Calculated properties

Within PBEsol ΔSCF on r2SCAN+rVV10 geometries, a surface Hf atom (bonded to 6 O and H; 1.6 Å below the adsorbate-free surface's top heavy atom) beside the adsorbed product of the step O-Hf(NMe2)3* → O-HfH(NMe2)2* + MeN=CH2 (earlier: Hf(NMe2)4 binds at O-H and loses NMe2 as HNMe2) on (-111)-oriented monoclinic HfO2 after surface hydroxylation (2.3 × 10¹⁴ terminal and 2.3 × 10¹⁴ bridging OH groups/cm²) (surface coverage 0.76 nm⁻²) (remark: its lab check passed, but had no case like this; the product may have lower forms; less sure for a transition metal in a compound) is found to have a core-level Hf 4f7/2 binding-energy shift (relative to the substrate's own line) of -0.01 eV.